The H_i–V_N complex in gallium mononitride (GaN) (charge 0, Cs symmetry) was studied in HSE06 at r2SCAN's lattice, where its mean distance from H to 2 Ga neighbours (for the defect's H) equals 1.678 Å.

The H_i–Hf_Ga complex in β-gallium sesquioxide (C2/m) (charge 0, at a 6-fold site of Ga, Cs symmetry) was studied in HSE06 at r2SCAN's lattice, where its mean distance from H to 2 Ga neighbours (for the defect's H, 80-site cell, one k-point) equals 1.850 Å.